Simulation summary

- amorphous indium gallium zinc oxide with an atomic ratio of In:Ga:Zn = 3:2:1, In atom (bonded to 5 O; to 6 O without the defect; 2.92 Å from the defect) at interstitial H (charge +1; as a hydroxyl; nearest metals Ga at 2.4 Å, Ga at 2.6 Å, Ga at 2.6 Å, In at 2.6 Å and In at 2.9 Å): HSE06 on r2SCAN geometries (remark: such values missed their lab check, which had only other elements; a learned potential made the glass) quadrupole coupling C_Q of ¹¹⁵In 224 MHz
- clean (111) surface of copper, P atom (bonded to 3 F, and to Cu of the surface) of intact adsorbed PF3, surface concentration Γ = 1.14 nm⁻²: PBEsol ΔSCF on r2SCAN+rVV10 geometries (remark: not checked against measurements) core-level P 2p3/2 binding-energy shift (relative to P bonded to 3 F in gaseous PF3, after adding the adsorbate-free surface's work function) -2.96 eV
- transition state of the gas-phase oxidative addition Rh(hfac)(CO)2 + NH3 → RhH(hfac)(NH2)(CO)2, singlet path; hfac: hexafluoroacetylacetonate: ωB97X-D3(BJ) magnitude of the imaginary frequency 1074 cm-1, total Hirshfeld charge on the first reactant's atoms 0.09 e
- beta-Si₃N₄ (P6₃/m, No. 176), magnesium-for-silicon substitution complexed with interstitial hydrogen, total magnetic moment 1 μB for q = 0 and 0 μB for q = -1, metastable configuration at q = -1: HISS (remark: from an extrapolated curve; such barriers missed their lab check, and real ones can be far lower) classical capture barrier from the configuration-coordinate curves (hole capture at charge -1) 0.05 eV
- O₂* → 2 O* on EtCp/Rh(211) at 1.7 EtCp nm⁻², slab area 1.78 × 10⁻¹⁴ cm² per cell: RPBE//rev-vdW-DF2 (remark: the clean surface's value is doubtful; the clean surface's cell may differ in width) energy of the transition state less that on the clean surface, both relative to the gas -0.15 eV
- amorphous In-Ga-Zn oxide (In:Ga:Zn = 2:3:1), O atom (neighbours Ga at 1.84 Å (which has 4 O), Ga at 1.87 Å (4 O), In at 2.17 Å (5 O); 2.86 Å from the defect) at an O vacancy (charge +2; the missing O was bonded to 2 Ga and 1 Zn; nearest metals Zn at 2.2 Å, In at 2.5 Å, Ga at 2.7 Å, Ga at 3.0 Å and Zn at 3.2 Å), 1 eV broadening, energy scale calibrated to ZnO's measured peak: r2SCAN with a full core hole (remark: such values missed their lab check; a learned potential made the glass) onset of the O K-edge absorption (where the cross-section reaches 0.25 Mb) 532.83 eV, centroid of the O K-edge absorption (over 528 to 548 eV) 538.41 eV, peak energy of the O K-edge absorption (1st of 2 peaks) 534.6 eV, peak energy of the O K-edge absorption (2nd of 2 peaks) 543.0 eV
- 3C-SiC(001) (2×1), H-covered apart from the site, reaction CH3* → CH3(g) (desorption of a radical) at a surface Si atom, neighbouring Si atom carrying H, lateral cell area 1.52 nm²: r2SCAN+rVV10 length of the Si-C bond before it breaks 1.88 Å
- non-crystalline In-Ga oxide of metal composition In:Ga = 1:2, In atom (with a share of the trapped electrons; neighbours O at 2.09, 2.17, 2.17, 2.23 and 2.35 Å; nearest metal Ga at 2.73 Å; 4.86 Å from the defect) at interstitial H (charge -1; as a hydroxyl; nearest metals Ga at 2.4 Å, Ga at 2.5 Å, Ga at 2.5 Å, In at 2.9 Å and Ga at 3.2 Å): LAK ΔSCF on r2SCAN geometries (remark: not checked against measurements; a learned potential made the glass; metals trap two of the electrons, and in HSE06 such forms are almost never as stable as charge +1; without the cell's charged background, about 0.2 eV higher per unit of positive charge) core-level In 3d binding-energy shift (relative to its element's mean in the defect-free film) -0.77 eV
- α-cristobalite SiO2(101) with 4.9 single silanols per nm², band of the O-H stretch of OH bonded to Hf (the highest in wavenumber of 3 such; one mode per cell) at the reacting site before the step Hf-O-H* + Ti(OMe)4 → Hf-O-Ti(OMe)3* + MeOH (earlier: HfCl4 binds at O-H and loses Cl as HCl, then H2O replaces the grafted group's Cl with OH, releasing HCl (three times)), 1.6 nm² cell: r2SCAN+rVV10 mean length of the stretching bonds 0.954 Å, Cartesian force constant between the bond's two atoms (along the bond) 53.3 eV/Å²
- splitting of surface-bound CH₃CH₂OH into surface-bound CH₃CHOH and H on the ruthenium (0001) surface already carrying 1.9 cyclopentadienyl ligands per square nanometer, slab area 1.59 × 10⁻¹⁴ cm² per cell: RPBE//rev-vdW-DF2 reverse activation barrier from the separately adsorbed products 0.79 eV
- monoclinic HfO2 (P21/c), Ni on Hf's site, charge -2, 2 unpaired electrons, no free-carrier scattering, averaged over directions: HSE06 (partly with r2SCAN force constants) + T-matrix and Boltzmann transport (remark: the same calculation in r2SCAN missed its lab check on dopants that give free carriers; the defect's scattering is probably a little low; leaves out scattering by the defect's spin or reorientation; the host's anharmonic force constants fit less well than usual) threshold defect concentration (lowering the lattice thermal conductivity at 300 K by 10%) 6.3e+19 cm⁻³, threshold defect concentration (lowering the lattice thermal conductivity at 300 K by 50%) 9.6e+20 cm⁻³
- clean (110) surface of molybdenum, band of the up-and-down vibration of H bonded to three Mo (mixed with the in-plane vibration of H bonded to three Mo; one mode per cell) at the reacting site after the step OMe* → H2C=O* + H* (earlier: OMe is adsorbed alone), computational cell 1.1 nm² in area: r2SCAN+rVV10 (remark: such values missed their lab check in r2SCAN+rVV10; the product may have lower forms) harmonic wavenumber 1135 cm-1, harmonic wavenumber with D in place of H 803 cm-1
- aqueous Si(SiH₃)₃–Br + H₃O⁺ acid hydrolysis reaction (Si–Br cleavage, cluster model of Si following a halogen etch), 1 explicit waters beyond the reactants, c(etchant) = 1 mol/L, associative: ωB97M-V/SMD//B3LYP-D4 (remark: this method missed its lab check; rough, as its top isn't a saddle; with so few waters the barrier may be far off) Gibbs energy barrier at 25 °C (largest rise from the reactants or any minimum reached first) 116.0 kJ/mol, log10 of the Eyring rate per bond in s⁻¹ (25 °C, 1 mol/L of etchant) -7.5, log10 of the second-order Eyring rate constant per bond in L mol⁻¹ s⁻¹ (25 °C, dilute limit) -7.5
- anatase (TiO₂), cobalt-for-titanium substitution, total magnetic moment 3 μB for q = +2 and 2 μB for q = +1, metastable configuration at q = +2: HSE06 + one-dimensional multiphonon theory (remark: the same atoms are lower as another defect; the host also self-traps holes; from an extrapolated curve; such values missed their lab check badly, and real capture can be far faster) direct multiphonon capture cross-section at 300 K (hole capture at charge +1) 3.5e-16 cm², direct multiphonon capture cross-section at 150 K (hole capture at charge +1) 2e-16 cm², direct multiphonon capture cross-section at 450 K (hole capture at charge +1) 4.5e-16 cm², direct multiphonon capture coefficient at 300 K (hole capture at charge +1) 3.4e-09 cm³/s, activation energy of the capture cross-section near 300 K (hole capture at charge +1) 0.02 eV
- AlN, sulfur-for-nitrogen substitution complexed with an aluminum vacancy defect, charge 0, spin 1, about Cs symmetry, nucleus: S with 3 Al at 2.25 Å, part of the defect, 2.98 Å from the atom with the most spin: r2SCAN on HSE06 geometries (remark: the isotropic part lacks core polarization) isotropic ³³S hyperfine coupling a 26.3 MHz, axial ³³S hyperfine coupling b (A∥ = a + 2b) 3.15 MHz
- anatase TiO2 with 1 Bi for Ti and 1 F for O in 16 formula units, lowest arrangement found, stress-free: HSE06 on r2SCAN+rVV10 geometries (remark: the same calculation in r2SCAN+rVV10 missed its lab check; the rutile cell can't hold a distortion that may lower it; these methods wrongly put other TiO2 phases below rutile) energy relative to the rutile phase -96.3 meV per formula unit
- clean (100) surface of TiN, S atom (bonded to 2 O, and to Ti of the surface) of intact adsorbed SO2, surface concentration Γ = 0.86 nm⁻²: r2SCAN ΔSCF on r2SCAN+rVV10 geometries (remark: its lab check passed, but had no case like this) core-level S 2p3/2 binding energy (from the Fermi level, calibrated to one measured line) 164.60 eV
- Mo_Al at the NiAl(110)/α-quartz SiO₂(0001) coincidence interface with O-terminated SiO₂, one solute per 1.74 nm² of interface, lattice-matched at 15:8 surface cells with a 30° twist, mismatch strain of 2.9% and 0.8% taken up by SiO₂: GGA-PBEsol (remark: not checked against measurements; an idealized interface, with no sites tried inside the SiO2; the partner has distorted) segregation energy from a substitutional site in bulk NiAl (negative if bound) (most stable site) -0.56 eV
- Ag-doped polar orthorhombic HfO₂ (Pca2₁) with Ag on 6.25% of cation sites and charge-compensating vacancies on 4.69% of O sites, 0 GPa, Hf₃₀Ag₂O₆₁ quasirandom supercell, single configuration: GGA-PBEsol (remark: not checked against measurements) calculated band gap (counting any defect levels) 2.38 eV
- InGaZnO₄, O recoil, layered Ga/Zn-ordered structure (b < a < c), 1 Ga + 3 In bonded neighbours, 182-atom box, T = 0 K, kick tilted about 3° from [001], 56° off the nearest bond direction, miss distance 1.7 Å to the O atom 4.5 Å ahead: r2SCAN molecular dynamics (remark: this method missed its lab check in oxides; may be off, as a trajectory didn't conserve energy well) threshold displacement energy (for any lasting damage) 15.0 eV, threshold displacement energy (for a Frenkel pair, not necessarily of the struck atom) 15.0 eV
- gaseous CuH(hfac)(OH), hfac: hexafluoroacetylacetonate: ωB97X-D3(BJ) (remark: a species has a lower, rearranged form) dipole moment 1.94 D
- interstitial O near the a-HfO₂/a-In₂O₃ interface, 1.1 Å into the amorphous In2O3 from interface 2, bonded to 2 In + 1 O at charge +2, bonded to 1 Hf + 3 In at charge -2: HISS (remark: one site in one model; a metastable level in HSE06; includes a wider rearrangement of the stack; the defect moves or rebonds away from this site; not converged with the cell's size; the same calculation in HSE06 missed its lab check) transition level above valence band of amorphous In2O3 (-1/-2) 1.78 eV
- amorphous SiOₓ with x = 1.75 (modelled as Si40O70), reaction Si-Si + H2 → Si-H + H-Si of one molecule with one Si-Si bond, at one 2.35 Å bond picked as typical, with the attacked Si bonded to 3 O and 1 Si, and the leaving Si to 3 O and 1 Si at angles of 105°, 112° and 116° to the bond: rev-vdW-DF2 on r2SCAN+rVV10 geometries (remark: not checked against measurements; the glass is a bond-switching model) energy of the molecule beside the bond before it reacts (relative to the free gas and the empty glass) -0.09 eV
- ZnO, vanadium-for-zinc substitution, q = +1, S = 2/2, n_def = 1×10²⁰ cm⁻³, without phonon–carrier scattering, orientational average: HSE06 (partly with r2SCAN force constants) + T-matrix and Boltzmann transport (remark: the same calculation in r2SCAN missed its lab check on dopants that give free carriers; leaves out scattering by the defect's spin or reorientation) lattice thermal conductivity at 300 K (with only the defect's mass change) 53.3 W/(m K)
- amorphous In-Ga-Zn oxide (In:Ga:Zn = 10:1:1), H atom (of a hydroxyl; nearest O at 0.966 and 2.52 Å; its O has In at 2.14 Å (which has 5 O), In at 2.17 Å (6 O)) at interstitial H (charge +1; as a hydroxyl; nearest metals In at 2.8 Å, Zn at 2.8 Å, In at 2.9 Å, Ga at 3.4 Å and In at 3.7 Å): HSE06 on r2SCAN geometries (remark: such values missed their lab check, which had only other elements; a learned potential made the glass; includes a lasting rearrangement of the glass) quadrupole coupling C_Q of ²H 0.301 MHz, field-gradient asymmetry η 0.07
- non-crystalline In-Ga oxide of metal composition In:Ga = 1:5, In atom (bonded to 5 O; 2.62 Å from the defect) at an O vacancy (charge +2; the missing O was bonded to 1 In and 2 Ga; nearest metals Ga at 2.4 Å, Ga at 2.6 Å, In at 2.6 Å, In at 3.0 Å and Ga at 3.1 Å): r²SCAN (remark: not checked against measurements; a learned potential made the glass; includes a lasting rearrangement of the glass; without the cell's charged background, about 0.2 eV higher per unit of positive charge; with the core hole its sign may differ) initial-state In 1s binding-energy shift (relative to its element's mean in the defect-free film) 0.14 eV, initial-state In 1s binding-energy shift (relative to the same atom without the defect) -0.09 eV
- short-circuited Au(111)/wurtzite Zn₀.₆₇Mg₀.₃₃O(0001)/Au(111) capacitor, film thickness: 8 cation planes, alloy order: zigzag minority-cation chains, electrodes: fcc Au strained to the film, interfaces: abrupt, single domain, plane order: tail to head of P: r2SCAN+rVV10 (remark: not checked against measurements; an electrode reconstructed) mean cation Bader charge in cation plane 1 1.41 e, mean cation Bader charge in cation plane 2 1.41 e, mean cation Bader charge in cation plane 3 1.41 e, mean cation Bader charge in cation plane 4 1.41 e, mean cation Bader charge in cation plane 5 1.41 e, mean cation Bader charge in cation plane 6 1.41 e
- the aqueous cleavage of the Ge-Si bond of GeH2(SiH3)-SiH3 (a cluster model of SiGe) by HF2⁻, 2 further explicit waters, etchant at 1 mol/L, direct path with no adduct: ωB97M-V/SMD//B3LYP-D4 (remark: this method missed its lab check; ωB97M-V's barriers for Ge and SiGe are far above those from measured etch rates) Gibbs energy barrier at 25 °C (largest rise from the reactants or any minimum reached first) 155.5 kJ/mol, log10 of the Eyring rate per bond in s⁻¹ (25 °C, 1 mol/L of etchant) -14.4, log10 of the second-order Eyring rate constant per bond in L mol⁻¹ s⁻¹ (25 °C, dilute limit) -14.4
- gas-phase ligand exchange MoH2(EtCp)2 + AlH3 → MoH3(EtCp) + AlH2(EtCp): PW6B95-D3(BJ)//ωB97X-D3(BJ) (remark: not checked against measurements) reaction enthalpy at 298 K 241.6 kJ/mol
- interstitial Ag in amorphous GeSe, EF = Eg/2 above the VBM: HSE06 on r2SCAN geometries (remark: not checked against measurements; a learned potential made the glass; no lower charge was tried) most stable charge state 1 e
- clean (110) surface of tungsten, Si atom (bonded to 2 H and 2 I, and to 4 W of the surface) of intact adsorbed SiH2I2, surface concentration Γ = 0.88 nm⁻²: PBEsol ΔSCF on r2SCAN+rVV10 geometries (remark: not checked against measurements; at best metastable, as a reacted form is lower) core-level Si 2p3/2 binding-energy shift (relative to Si bonded to 2 H and 2 I in gaseous SiH2I2, after adding the adsorbate-free surface's work function) -2.69 eV
- cubic Sc₂O₃ (Ia-3, No. 206), zirconium-for-scandium substitution, at the Sc site with 6 O neighbors (average distance 2.12 Å), spin moment 0 μB in the +1 charge state and 1 μB in the 0 charge state: DD-r2SCAN (remark: one charge is never the lowest (negative U); such values missed their lab check) vertical photoionization energy (electron release from charge 0) 2.34 eV, vertical emission energy if radiative (hole capture at charge 0) 4.37 eV